Calculated properties

Calculations on Hf4InGaN2 in P-6m2 with DFT (PBEsol) yield a bulk modulus B_0 of 164 GPa.
Calculations on IrCoRhAl4 in Amm2 with MACE-MPA-0 (machine-learned potential) yield a formation enthalpy of -0.8 eV per atom.